Computed values

* Ni<sub>5</sub>BeGa<sub>2</sub>B<sub>2</sub> [#127]: r2SCAN meta-GGA net moment 0.00 μB per atom
* Ba<sub>2</sub>LuZrHO<sub>5</sub> [#51]: r2SCAN meta-GGA calculated least direct gap 4.12 eV
* In<sub>2</sub>Se<sub>2</sub>S [#141]: r2SCAN+rVV10 binding energy of a hydrogen-like donor 10.9 meV, orbital radius of a hydrogen-like donor 49.7 Å, static permittivity that screens a point charge 13.3
* NaMgCd3InO6 [C2]: HSE06 hybrid DFT calculated least direct gap 2.42 eV, calculated band gap with spin-orbit coupling 2.23 eV
* CaAu<sub>2</sub>Te<sub>2</sub> [#141]: r2SCAN+rVV10 volume 28.9 Å³ per atom
* Ce<sub>3</sub>(PO<sub>4</sub>)<sub>4</sub> [#2], (110) surface plane, on: cation: r2SCAN+U adsorption energy of H2O on a metal or metalloid ion -0.91 eV, adsorption energy of NH3 on a metal or metalloid ion -1.08 eV, adsorption energy of H2O on a metal or metalloid ion less that of NH3 0.17 eV
* Ti<sub>4</sub>Ge<sub>2</sub>C<sub>3</sub> [#164]: r2SCAN meta-GGA bulk modulus 172 GPa
* NiIrSi<sub>2</sub> [#31]: r2SCAN meta-GGA net moment 0.00 μB per atom
* Ni<sub>2</sub>In<sub>2</sub>Ga [#164]: r2SCAN meta-GGA volume 16.2 Å³ per atom
* Ac3BiS3 [Cc], no spin: r2SCAN+rVV10 calculated least direct gap 1.10 eV
* WMn<sub>4</sub>Ni<sub>8</sub>Hg<sub>8</sub> [#83]: r2SCAN meta-GGA energy of formation 0.14 eV per atom
* SnAs [#12]: r2SCAN+rVV10 volume 27.9 Å³ per atom